Within PBEsol on r2SCAN+rVV10 geometries, (Ca, Zr) co-substituted perovskite BaTiO₃ (2 Ca on Ba sites and 2 Zr on Ti sites per 8 formula units) (unstressed Cm phase, single quasi-random configuration, pseudocubic frame with a ≤ b ≤ c) (remark: not checked against measurements; its symmetry isn't settled) is found to have a mean Born effective charge of Ti along a of 6.14 e, a mean Born effective charge of Ti along b of 6.14 e, a mean Born effective charge of Ti along c of 5.09 e, a mean Born effective charge of Zr along a of 6.61 e, a mean Born effective charge of Zr along b of 6.61 e and a mean Born effective charge of Zr along c of 6.16 e.

Within r2SCAN with HSE06 band edges, Pb on Ce's site in ceria (CeO2) (Fm-3m) (remark: such peaks were too low in GaN) is found to have an emission peak if radiative (hole capture at charge -2) of 1.50 eV.